Calculated properties

We ran r2SCAN on a trigonal ZnPtSbO6(10-13) slab (P-31c) (top layer a half layer of O, then Zn, O, PtO, a half layer of O and SbO and, on the other side, top layer a half layer of O, then O, PtO, a half layer of O and SbO) and found that its average surface energy is 0.91 J/m² and its average of the principal surface stresses (mean of both faces, tension positive) is 0.8 N/m.